Computed values

Formula & Space group & System & Functional & Remark & Volume per atom [Å^3/atom] \\
\hline
monoclinic CuAgAl2S3Te & Pm, No. 6 & - & PET-OMat-S (machine-learned potential) & - & 22.7 \\
rhombohedral Zn2Cd3Se3Te2 & R3m, No. 160 & - & Stillinger-Weber (force field) & - & 27.8 \\
tetragonal PtPd6Ag & P4/mmm, No. 123 & - & r2SCAN & - & 15.3 \\
tetragonal TaTiCo2 & P4/mmm, No. 123 & under uniaxial strain of -1.5% in the [001] direction & PBEsol & - & 13.2 \\
orthorhombic Co2NiIrAl4 & Pmm2, No. 25 & - & HISS & doubtful & 12.2 \\
tetragonal Ti3Pd5 & P4/mmm, No. 123 & - & EAM (force field) & doubtful: it relaxed to a cell whose proportions differ from the given one's by over 8% & 16.4 \\
monoclinic SrMg3PbN4 & Cm, No. 8 & under uniaxial strain of -1.5% in the [001] direction & r2SCAN & - & 14.5 \\
Al5NAs2Sb2 & Cm & - & PBEsol & - & 22.8 \\
rhombohedral PbLaBiZrO6 & R3, No. 146 & - & vdW-DF2 & - & 17.4 \\
Ti2Bi & I4/mmm & - & PET-OMat-S (machine-learned potential) & - & 20.7 \\
orthorhombic Cu2CrSiSe4 & Pmn21, No. 31 & +2.4% biaxial strain parallel to (100) & PET-OMat-S (machine-learned potential) & - & 22.5 \\
trigonal RuCuF6 & P-31c, No. 163 & - & SevenNet-0 (machine-learned potential) & - & 13.2 \\